Relaxed structures from a DFT study of an ordered alloy with Bi on 1 of 16 W sites in W (Im-3m); neutral W15Bi cell of symmetry Pm-3m, in tension along [100]

They can include metastable forms, forms that only their symmetry keeps from distorting, and reference structures, such as a clean host or a free molecule. Many lattices were held, and may come from another functional.

The crystal with its guest (W15Bi), relaxed in r2SCAN with the lattice free:
{"group": "Pm-3m", "cell": {"a": 6.384}, "sites": [["Bi", "1a", 0, 0, 0], ["W", "1b", 0.5, 0.5, 0.5], ["W", "3c", 0, 0.5, 0.5], ["W", "3d", 0, 0, 0.5], ["W", "8g", 0.2557, 0.2557, 0.2557]]}

The crystal with its guest (W15Bi), relaxed in r2SCAN with its tensile strain held at 1% and its other strains free:
{"group": "P4/mmm", "cell": {"a": 6.364, "c": 6.448}, "sites": [["Bi", "1a", 0, 0, 0], ["W", "1b", 0, 0, 0.5], ["W", "1c", 0.5, 0.5, 0], ["W", "1d", 0.5, 0.5, 0.5], ["W", "2e", 0, 0.5, 0.5], ["W", "2f", 0, 0.5, 0], ["W", "8r", 0.2556, 0.2556, 0.256]]}

The crystal with its guest (W15Bi), relaxed in r2SCAN with its tensile strain held at 2.5% and its other strains free:
{"group": "P4/mmm", "cell": {"a": 6.334, "c": 6.544}, "sites": [["Bi", "1a", 0, 0, 0], ["W", "1b", 0, 0, 0.5], ["W", "1c", 0.5, 0.5, 0], ["W", "1d", 0.5, 0.5, 0.5], ["W", "2e", 0, 0.5, 0.5], ["W", "2f", 0, 0.5, 0], ["W", "8r", 0.2554, 0.2554, 0.2566]]}

The crystal with its guest (W15Bi), relaxed in r2SCAN with its tensile strain held at 5% and its other strains free:
{"group": "P4/mmm", "cell": {"a": 6.285, "c": 6.704}, "sites": [["Bi", "1a", 0, 0, 0], ["W", "1b", 0, 0, 0.5], ["W", "1c", 0.5, 0.5, 0], ["W", "1d", 0.5, 0.5, 0.5], ["W", "2e", 0, 0.5, 0.5], ["W", "2f", 0, 0.5, 0], ["W", "8r", 0.255, 0.255, 0.2576]]}

The crystal with its guest (W15Bi), relaxed in r2SCAN with its tensile strain held at 7.5% and its other strains free:
{"group": "P4/mmm", "cell": {"a": 6.237, "c": 6.863}, "sites": [["Bi", "1a", 0, 0, 0], ["W", "1b", 0, 0, 0.5], ["W", "1c", 0.5, 0.5, 0], ["W", "1d", 0.5, 0.5, 0.5], ["W", "2e", 0, 0.5, 0.5], ["W", "2f", 0, 0.5, 0], ["W", "8r", 0.2546, 0.2546, 0.2588]]}

The crystal with its guest (W15Bi), relaxed in r2SCAN with its tensile strain held at 10% and its other strains free:
{"group": "P4/mmm", "cell": {"a": 6.184, "c": 7.023}, "sites": [["Bi", "1a", 0, 0, 0], ["W", "1b", 0, 0, 0.5], ["W", "1c", 0.5, 0.5, 0], ["W", "1d", 0.5, 0.5, 0.5], ["W", "2e", 0, 0.5, 0.5], ["W", "2f", 0, 0.5, 0], ["W", "8r", 0.2543, 0.2543, 0.2601]]}

The crystal with its guest (W15Bi), relaxed in r2SCAN with its tensile strain held at 12.5% and its other strains free:
{"group": "P4/mmm", "cell": {"a": 6.13, "c": 7.182}, "sites": [["Bi", "1a", 0, 0, 0], ["W", "1b", 0, 0, 0.5], ["W", "1c", 0.5, 0.5, 0], ["W", "1d", 0.5, 0.5, 0.5], ["W", "2e", 0, 0.5, 0.5], ["W", "2f", 0, 0.5, 0], ["W", "8r", 0.2539, 0.2539, 0.2615]]}

The crystal with its guest (W15Bi), relaxed in r2SCAN with its tensile strain held at 17.5% and its other strains free:
{"group": "P4/mmm", "cell": {"a": 6.019, "c": 7.502}, "sites": [["Bi", "1a", 0, 0, 0], ["W", "1b", 0, 0, 0.5], ["W", "1c", 0.5, 0.5, 0], ["W", "1d", 0.5, 0.5, 0.5], ["W", "2e", 0, 0.5, 0.5], ["W", "2f", 0, 0.5, 0], ["W", "8r", 0.2537, 0.2537, 0.2641]]}

The crystal with its guest (W15Bi), relaxed in r2SCAN with its tensile strain held at 20% and its other strains free:
{"group": "P4/mmm", "cell": {"a": 5.948, "c": 7.661}, "sites": [["Bi", "1a", 0, 0, 0], ["W", "1b", 0, 0, 0.5], ["W", "1c", 0.5, 0.5, 0], ["W", "1d", 0.5, 0.5, 0.5], ["W", "2e", 0, 0.5, 0.5], ["W", "2f", 0, 0.5, 0], ["W", "8r", 0.2539, 0.2539, 0.2628]]}

The crystal with its guest (W15Bi), relaxed in r2SCAN with its tensile strain held at 15% and its other strains free:
{"group": "P4/mmm", "cell": {"a": 6.076, "c": 7.342}, "sites": [["Bi", "1a", 0, 0, 0], ["W", "1b", 0, 0, 0.5], ["W", "1c", 0.5, 0.5, 0], ["W", "1d", 0.5, 0.5, 0.5], ["W", "2e", 0, 0.5, 0.5], ["W", "2f", 0, 0.5, 0], ["W", "8r", 0.2538, 0.2538, 0.2629]]}

The crystal with its guest (W15Bi), relaxed in PBEsol with the lattice free:
{"group": "Pm-3m", "cell": {"a": 6.359}, "sites": [["Bi", "1a", 0, 0, 0], ["W", "1b", 0.5, 0.5, 0.5], ["W", "3c", 0, 0.5, 0.5], ["W", "3d", 0, 0, 0.5], ["W", "8g", 0.2557, 0.2557, 0.2557]]}

The crystal with its guest (W15Bi), relaxed in PBEsol with its tensile strain held at 1% and its other strains free:
{"group": "P4/mmm", "cell": {"a": 6.338, "c": 6.422}, "sites": [["Bi", "1a", 0, 0, 0], ["W", "1b", 0, 0, 0.5], ["W", "1c", 0.5, 0.5, 0], ["W", "1d", 0.5, 0.5, 0.5], ["W", "2e", 0, 0.5, 0.5], ["W", "2f", 0, 0.5, 0], ["W", "8r", 0.2556, 0.2556, 0.2561]]}

The crystal with its guest (W15Bi), relaxed in PBEsol with its tensile strain held at 2.5% and its other strains free:
{"group": "P4/mmm", "cell": {"a": 6.307, "c": 6.518}, "sites": [["Bi", "1a", 0, 0, 0], ["W", "1b", 0, 0, 0.5], ["W", "1c", 0.5, 0.5, 0], ["W", "1d", 0.5, 0.5, 0.5], ["W", "2e", 0, 0.5, 0.5], ["W", "2f", 0, 0.5, 0], ["W", "8r", 0.2554, 0.2554, 0.2566]]}

The crystal with its guest (W15Bi), relaxed in PBEsol with its tensile strain held at 5% and its other strains free:
{"group": "P4/mmm", "cell": {"a": 6.257, "c": 6.677}, "sites": [["Bi", "1a", 0, 0, 0], ["W", "1b", 0, 0, 0.5], ["W", "1c", 0.5, 0.5, 0], ["W", "1d", 0.5, 0.5, 0.5], ["W", "2e", 0, 0.5, 0.5], ["W", "2f", 0, 0.5, 0], ["W", "8r", 0.255, 0.255, 0.2577]]}

The crystal with its guest (W15Bi), relaxed in PBEsol with its tensile strain held at 7.5% and its other strains free:
{"group": "P4/mmm", "cell": {"a": 6.206, "c": 6.836}, "sites": [["Bi", "1a", 0, 0, 0], ["W", "1b", 0, 0, 0.5], ["W", "1c", 0.5, 0.5, 0], ["W", "1d", 0.5, 0.5, 0.5], ["W", "2e", 0, 0.5, 0.5], ["W", "2f", 0, 0.5, 0], ["W", "8r", 0.2546, 0.2546, 0.2588]]}

The crystal with its guest (W15Bi), relaxed in PBEsol with its tensile strain held at 10% and its other strains free:
{"group": "P4/mmm", "cell": {"a": 6.154, "c": 6.995}, "sites": [["Bi", "1a", 0, 0, 0], ["W", "1b", 0, 0, 0.5], ["W", "1c", 0.5, 0.5, 0], ["W", "1d", 0.5, 0.5, 0.5], ["W", "2e", 0, 0.5, 0.5], ["W", "2f", 0, 0.5, 0], ["W", "8r", 0.2541, 0.2541, 0.2599]]}

The crystal with its guest (W15Bi), relaxed in PBEsol with its tensile strain held at 12.5% and its other strains free:
{"group": "P4/mmm", "cell": {"a": 6.098, "c": 7.154}, "sites": [["Bi", "1a", 0, 0, 0], ["W", "1b", 0, 0, 0.5], ["W", "1c", 0.5, 0.5, 0], ["W", "1d", 0.5, 0.5, 0.5], ["W", "2e", 0, 0.5, 0.5], ["W", "2f", 0, 0.5, 0], ["W", "8r", 0.2539, 0.2539, 0.2616]]}

The crystal with its guest (W15Bi), relaxed in PBEsol with its tensile strain held at 17.5% and its other strains free:
{"group": "P4/mmm", "cell": {"a": 5.981, "c": 7.472}, "sites": [["Bi", "1a", 0, 0, 0], ["W", "1b", 0, 0, 0.5], ["W", "1c", 0.5, 0.5, 0], ["W", "1d", 0.5, 0.5, 0.5], ["W", "2e", 0, 0.5, 0.5], ["W", "2f", 0, 0.5, 0], ["W", "8r", 0.254, 0.254, 0.2631]]}

The crystal with its guest (W15Bi), relaxed in PBEsol with its tensile strain held at 16.25% and its other strains free:
{"group": "P4/mmm", "cell": {"a": 6.013, "c": 7.392}, "sites": [["Bi", "1a", 0, 0, 0], ["W", "1b", 0, 0, 0.5], ["W", "1c", 0.5, 0.5, 0], ["W", "1d", 0.5, 0.5, 0.5], ["W", "2e", 0, 0.5, 0.5], ["W", "2f", 0, 0.5, 0], ["W", "8r", 0.2539, 0.2539, 0.2631]]}

The crystal with its guest (W15Bi), relaxed in PBEsol with its tensile strain held at 15% and its other strains free:
{"group": "P4/mmm", "cell": {"a": 6.042, "c": 7.313}, "sites": [["Bi", "1a", 0, 0, 0], ["W", "1b", 0, 0, 0.5], ["W", "1c", 0.5, 0.5, 0], ["W", "1d", 0.5, 0.5, 0.5], ["W", "2e", 0, 0.5, 0.5], ["W", "2f", 0, 0.5, 0], ["W", "8r", 0.2538, 0.2538, 0.2627]]}

The crystal with its guest (W15Bi), relaxed in RPBE with the lattice free:
{"group": "Pm-3m", "cell": {"a": 6.446}, "sites": [["Bi", "1a", 0, 0, 0], ["W", "1b", 0.5, 0.5, 0.5], ["W", "3c", 0, 0.5, 0.5], ["W", "3d", 0, 0, 0.5], ["W", "8g", 0.2559, 0.2559, 0.2559]]}

The crystal with its guest (W15Bi), relaxed in RPBE with its tensile strain held at 1% and its other strains free:
{"group": "P4/mmm", "cell": {"a": 6.426, "c": 6.511}, "sites": [["Bi", "1a", 0, 0, 0], ["W", "1b", 0, 0, 0.5], ["W", "1c", 0.5, 0.5, 0], ["W", "1d", 0.5, 0.5, 0.5], ["W", "2e", 0, 0.5, 0.5], ["W", "2f", 0, 0.5, 0], ["W", "8r", 0.2558, 0.2558, 0.2562]]}

The crystal with its guest (W15Bi), relaxed in RPBE with its tensile strain held at 2.5% and its other strains free:
{"group": "P4/mmm", "cell": {"a": 6.395, "c": 6.607}, "sites": [["Bi", "1a", 0, 0, 0], ["W", "1b", 0, 0, 0.5], ["W", "1c", 0.5, 0.5, 0], ["W", "1d", 0.5, 0.5, 0.5], ["W", "2e", 0, 0.5, 0.5], ["W", "2f", 0, 0.5, 0], ["W", "8r", 0.2556, 0.2556, 0.2568]]}

The crystal with its guest (W15Bi), relaxed in RPBE with its tensile strain held at 5% and its other strains free:
{"group": "P4/mmm", "cell": {"a": 6.344, "c": 6.769}, "sites": [["Bi", "1a", 0, 0, 0], ["W", "1b", 0, 0, 0.5], ["W", "1c", 0.5, 0.5, 0], ["W", "1d", 0.5, 0.5, 0.5], ["W", "2e", 0, 0.5, 0.5], ["W", "2f", 0, 0.5, 0], ["W", "8r", 0.2552, 0.2552, 0.2579]]}

The crystal with its guest (W15Bi), relaxed in RPBE with its tensile strain held at 7.5% and its other strains free:
{"group": "P4/mmm", "cell": {"a": 6.293, "c": 6.93}, "sites": [["Bi", "1a", 0, 0, 0], ["W", "1b", 0, 0, 0.5], ["W", "1c", 0.5, 0.5, 0], ["W", "1d", 0.5, 0.5, 0.5], ["W", "2e", 0, 0.5, 0.5], ["W", "2f", 0, 0.5, 0], ["W", "8r", 0.2548, 0.2548, 0.2591]]}

The crystal with its guest (W15Bi), relaxed in RPBE with its tensile strain held at 10% and its other strains free:
{"group": "P4/mmm", "cell": {"a": 6.24, "c": 7.091}, "sites": [["Bi", "1a", 0, 0, 0], ["W", "1b", 0, 0, 0.5], ["W", "1c", 0.5, 0.5, 0], ["W", "1d", 0.5, 0.5, 0.5], ["W", "2e", 0, 0.5, 0.5], ["W", "2f", 0, 0.5, 0], ["W", "8r", 0.2544, 0.2544, 0.2605]]}

The crystal with its guest (W15Bi), relaxed in RPBE with its tensile strain held at 12.5% and its other strains free:
{"group": "P4/mmm", "cell": {"a": 6.185, "c": 7.252}, "sites": [["Bi", "1a", 0, 0, 0], ["W", "1b", 0, 0, 0.5], ["W", "1c", 0.5, 0.5, 0], ["W", "1d", 0.5, 0.5, 0.5], ["W", "2e", 0, 0.5, 0.5], ["W", "2f", 0, 0.5, 0], ["W", "8r", 0.254, 0.254, 0.2622]]}

The crystal with its guest (W15Bi), relaxed in RPBE with its tensile strain held at 17.5% and its other strains free:
{"group": "P4/mmm", "cell": {"a": 6.07, "c": 7.574}, "sites": [["Bi", "1a", 0, 0, 0], ["W", "1b", 0, 0, 0.5], ["W", "1c", 0.5, 0.5, 0], ["W", "1d", 0.5, 0.5, 0.5], ["W", "2e", 0, 0.5, 0.5], ["W", "2f", 0, 0.5, 0], ["W", "8r", 0.2541, 0.2541, 0.2642]]}

The crystal with its guest (W15Bi), relaxed in RPBE with its tensile strain held at 15% and its other strains free:
{"group": "P4/mmm", "cell": {"a": 6.128, "c": 7.413}, "sites": [["Bi", "1a", 0, 0, 0], ["W", "1b", 0, 0, 0.5], ["W", "1c", 0.5, 0.5, 0], ["W", "1d", 0.5, 0.5, 0.5], ["W", "2e", 0, 0.5, 0.5], ["W", "2f", 0, 0.5, 0], ["W", "8r", 0.254, 0.254, 0.2634]]}
